Simulation summary

r2SCAN run on Gd2ZnO4 (C2/m), neutral O vacancy (site 3 of 4), 28-atom cell finished: total spin magnetic moment of the cell = 56 μ_B, largest on-site spin moment = 6.919 μ_B
r2SCAN run on Cd2SiO4 (Fddd) finished: average volume per atom = 13 Å³/atom
r2SCAN run on NbCoAl5 (P4/mmm) finished: average volume per atom = 15 Å³/atom
HSE06 run on Fr2SnI4 (I4/mmm), (100) surface, 12.3 Å film finished: ionization potential = 5.0 eV
r²SCAN+D3(BJ) run on In3AlN3As (Pm), C substituting for As, 1 in 4 finished: density of electronic states g(E) within roughly 0.4 eV on either side of the Fermi level = 0.070 states/eV per atom
SG4 run on ZnGaAsS (R3m), (11-20) surface, 9.8 Å film finished: ionization potential = 5.3 eV
PBEsol run on Ra2ScWO6 (Fm-3m), Ta substituting for W, 1 in 4 finished: density of electronic states g(E) within roughly 0.4 eV on either side of the Fermi level = 0.248 states/eV per atom
r2SCAN run on Ca2RhAl (R3m), (11-20) surface, 6.3 Å film finished: E_vac − EF = 3.2 eV